Calculated properties

Crystal	Space group	Case	Method	Remark	Result
W12Si23Bi4As	P4/nmm	gap: HSE06, wavelength: 365, period: 100, width: 30, height: 200	Meep, on r2SCAN	a lower bound	polarization extinction ratio (PER) of the wire grid at 365 nm 67.0 dB
copper aluminum disulfide	Pna2_1	-	full matrix elements in PBEsol, on HSE06's bands	-	electron mobility μe (full matrix elements) 710 cm²/Vs
ZnInAl2As3Se	Cm	temperature: 300	Boltzmann equation in PET-MAD, on a structure that the potential relaxed and DFT didn't	-	direction-averaged lattice thermal conductivity at 300 K from the phonon BTE with a machine-learning interatomic potential 12.30 W m⁻¹ K⁻¹; largest principal value of the lattice thermal conductivity tensor at 300 K (machine learning interatomic potential, phonon BTE) 13.27 W m⁻¹ K⁻¹; smallest principal value of the MLIP-based BTE lattice thermal conductivity tensor at 300 K 11.19 W m⁻¹ K⁻¹; max-to-min anisotropy ratio of the phonon thermal conductivity at 300 K from BTE calculations with a machine-learned force field 1.19; directionally averaged lattice thermal conductivity κL of the isotopically pure crystal at 300 K from the phonon BTE with an ML potential 12.48 W m⁻¹ K⁻¹; mean frequency-normalised phonon linewidth at 300 K from MLIP-based Boltzmann transport 0.80 %
YTiTaO6	Pna21	-	G0W0 with spin-orbit coupling	-	calculated bandgap energy 5.2 eV
CaAl3SiCON3	R3m	-	DFT (r2SCAN)	-	calculated density 3.28 g/cm3; cohesive energy (E_coh) 5.84 eV atom⁻¹
CuBe2BS4	I-42m	-	DFT (r2SCAN)	-	volume 14 Å^3/atom
KNbO2	P-6m2	temperature: 300	Boltzmann equation in PET-MAD, on a structure that the potential relaxed and DFT didn't	-	direction-averaged lattice thermal conductivity at 300 K from the phonon BTE with a machine-learning interatomic potential 30.80 W m⁻¹ K⁻¹; largest principal value of the lattice thermal conductivity tensor at 300 K (machine learning interatomic potential, phonon BTE) 39.99 W m⁻¹ K⁻¹; smallest principal value of the MLIP-based BTE lattice thermal conductivity tensor at 300 K 12.43 W m⁻¹ K⁻¹; max-to-min anisotropy ratio of the phonon thermal conductivity at 300 K from BTE calculations with a machine-learned force field 3.22; directionally averaged lattice thermal conductivity κL of the isotopically pure crystal at 300 K from the phonon BTE with an ML potential 31.60 W m⁻¹ K⁻¹; mean frequency-normalised phonon linewidth at 300 K from MLIP-based Boltzmann transport 0.63 %
Tl3TmF6	P2_1/c	-	the Bethe-Salpeter equation (on r2SCAN's bands, from G0W0's gap)	4f levels left out	calculated lowest dipole-allowed excitonic transition energy (using the G_0W_0 gap) 5.90 eV
Be2Al2CSe3	P-4m2	-	DFT (r2SCAN)	-	magnetic moment per atom 0.0 μB/atom
TaSi2P4	R3m	-	r2SCAN+D4	-	volume 19 Å^3/atom
Be4Si11H21	P-1	-	r2SCAN with independent particles and HSE06's gap, at 589 nm	-	birefringence Δn at 589 nm for a photon energy below the direct gap 0.540; n at 589 nm (for ħω < direct Eg) 2.09
AgCuB2Se4	P222_1	temperature: 900, bands: hse06, carriers: electrons, doping: 19	strained cells' levels (r2SCAN, without spin-orbit coupling)	-	conduction-band deformation potential 1.9 eV
SrNiH3	Pm-3m	-	DFT (r2SCAN)	-	rms electron velocity at the Fermi level 7.04 10⁵ m/s; unscreened plasma frequency along a 4.92 eV; ωp,b 4.92 eV; plasma frequency ωp along c 4.92 eV
BiCu4Ti2TaO12	P1	-	r2SCAN+U	-	calculated direct gap Eg^dir 1.63 eV
Mg4VO5	I4/mmm	temperature: 300	hybrid DFT (HSE06)	without scattering by spins	largest eigenvalue of the κl tensor at 300 K (HSE06 + BTE) 34.43 W m⁻¹ K⁻¹; orientation-averaged phonon thermal conductivity at 300 K excluding phonon-isotope scattering (BTE with the HSE06 hybrid functional) 32.11 W m⁻¹ K⁻¹; HSE06 lattice thermal conductivity in the a direction at 300 K from the phonon BTE 34.43 W m⁻¹ K⁻¹; lattice thermal conductivity along the b axis at 300 K from the Boltzmann transport equation with HSE06 34.43 W m⁻¹ K⁻¹; c-axis κl at T = 300 K obtained by solving the BTE at the HSE06 level 22.73 W m⁻¹ K⁻¹
(001) Cu2Be13Te14 surface	Pm	-	r2SCAN+rVV10	-	surface energy 0.6 J m⁻²
KNaTaWO6	R3m	-	DFT (r2SCAN)	-	ΔEf -2.6 eV atom⁻¹
AgCu2TaTeSe3	Cm	gap: HSE06, wavelength: 193, period: 100, width: 30, height: 150	Meep, on r2SCAN with the gap of HSE06	-	polarization extinction ratio (PER) of the wire grid at 193 nm 38.8 dB; wire-grid polarizer transmittance at 193 nm 27 %
Nb3ZnH	P4_2/mmc	-	DFT (r2SCAN)	-	volume 14 Å^3/atom
Cs2Ga2TaO5(AsO4)	P2_1/m	-	DFT (r2SCAN)	-	calculated density 5.43 g/cm3; energy above the lowest-energy combination of other phases 13 meV per atom; cohesive energy (E_coh) 5.11 eV atom⁻¹
AcZrNbO6	P-31c	gap: HSE06, wavelength: 589, thickness: 500	an independent-particle absorption spectrum (r2SCAN, shifted to HSE06's gap)	-	calculated offset of the absorption edge above Eg 0.24 eV; index of refraction at 589 nm 2.05; optical anisotropy Δn (589 nm) 0.079
ordered Cs0.5Li0.5BeI1.5Br0.5Cl	P1	-	r2SCAN+rVV10	-	volume 31 Å^3/atom
Sn3I4Cl2	Pnma	-	hybrid DFT (HSE06)	-	calculated direct gap Eg^dir 3.04 eV; calculated Eg^SOC 2.81 eV
BaLa2CoS5	I4/mcm	-	DFT (r2SCAN)	-	modulus of rigidity 35 GPa; Young modulus 89 GPa